Compound; Symmetry; Theory; Result
hexagonal CeB2; P6/mmm, hexagonal; PBE; "modulus of elasticity in shear 134 GPa; E-modulus 310 GPa"
Ti2FeOs; Fm-3m; r2SCAN; volume per atom 14 Å3/atom